Computed values

Crystal	Space group	Case	Functional	Remark	Result
NbAs	I41md	free-standing 1.18 nm thick (001) film, 8 atomic layers, unlike faces with the top one Nb-terminated	RPBE on rescaled r2SCAN geometries	this method missed its lab check on elements' work functions	work function (mean of the top and bottom faces) 4.26 eV
the gas-phase dissociative ionization e⁻ + AsHF → AsF⁺ + H + 2 e⁻	-	-	r2SCAN-D4//ωB97X-D3(BJ)	not checked against measurements	thermochemical threshold energy at 0 K 12.25 eV
RuH(PF3) adsorbed on CsCl-type RuSi(110) with Ru/Si termination	-	-	rev-vdW-DF2	-	shortest bond from adsorbate Ru to surface Si 2.29 Å; shortest bond from adsorbate Ru to surface Ru 2.77 Å; shortest bond from adsorbate H to surface Ru 1.73 Å; Ru-P bond length within the adsorbate 2.20 Å; F-P bond length within the adsorbate 1.59 Å; Ru-H bond length within the adsorbate 1.84 Å
polar orthorhombic (Pca21) ZrO2 with Ce on 6.25% of the cation sites	-	(001) film at 0% biaxial strain, one quasi-random Zr30Ce2O64 cell, uniform polarization reversal with oxygen crossing the cation planes, through Pbcm	DFT-PBEsol	the same calculation in r2SCAN+rVV10 missed its lab check; real films switch at far lower fields	intrinsic coercive field from the path's steepest slope (forward) 14.1 MV/cm; intrinsic coercive field from the path's steepest slope (backward) 14.1 MV/cm
rhodium	Fm-3m	freestanding 0.66 nm thick membrane with (111) surface orientation, made, 3-atomic-layer slab, ordered H adsorption on the top side at a coverage of 8 × 10¹⁴ atoms/cm²	PBEsol on rescaled r2SCAN geometries	functionals differ widely on its moments	density of states at the Fermi level (per atom of the conductor) 1.64 states/(eV atom)
vacancy-compensated Mg-doped Hf0.5Zr0.5O2 in the antipolar Pbca structure, 3.12% Mg on cation sites, 1.56% V_O on O sites	-	polar-phase (111) in-plane lattice, ε∥ = +2%, this phase in its lowest-energy epitaxial orientation, single quasirandom Zr16Hf15MgO63 supercell	r2SCAN+rVV10	-	mean Bader charge of Mg 1.77 e; mean Bader charge of Hf 2.73 e; mean Bader charge of Zr 2.69 e; mean Bader charge of O -1.36 e
wurtzite GaN	P63mc	Sn on Ga's site next to a vacancy of N, net spin 1 μB at charge +1 and 0 μB at charge 0	DFT-r2SCAN	-	mass-weighted displacement ΔQ between the charge states (+1/0) 3.58 amu^½ Å; largest displacement of an atom between the charge states (+1/0) 0.24 Å
dissociative attachment process e + SiH2Br → Br⁻ + SiH2 in the gas phase	-	-	CCSD(T)//ωB97X-D3(BJ)	not checked against measurements	thermochemical threshold energy at 0 K -0.33 eV
rutile GeO2	-	stress-free, space group P42/mnm, the ideal rutile cell's axes a ≤ b	DFT (LDA)	the same calculation in r2SCAN+rVV10 missed its lab check	soft-mode frequency along a 300 cm-1; soft-mode frequency along b 300 cm-1; soft-mode frequency along c 502 cm-1; soft-mode share of the ionic permittivity along a 0.80; soft-mode share of the ionic permittivity along b 0.80; soft-mode share of the ionic permittivity along c 1
step c-[CH(SiCl3)CHCHCHCH](ad) → c-[CH(SiCl2)CHCHCHCH](ad) + Cl(ad) on the Si-terminated (011) facet of PtSi (b < a < c)	-	-	optB88-vdW//rev-vdW-DF2	not checked against measurements	reaction energy (each species adsorbed separately) -0.96 eV
Bi3Ni	Pnma	at the r2SCAN equilibrium geometry, lattice constants ordered b < a < c	DFT-r2SCAN	without dispersion, so weakly bound layers or chains may lie too far apart	ballistic conductance per area (across the (111) plane) 0.419 ×10¹⁵ S/m²
adsorbate-free Si(001)-(2x1)	-	band of the antisymmetric Si-H stretch of SiH3 bonded to Ge (2 modes per cell) at the reacting site after the step SiH4(g) → SiH3* + H* (at neighbouring atoms of two dimers in one row (bare Si and bare Ge)), A_cell = 2.4 nm²	r2SCAN+rVV10	the product may have lower forms	mean length of the stretching bonds 1.483 Å; Cartesian force constant between the bond's two atoms (along the bond) 16.9 eV/Å²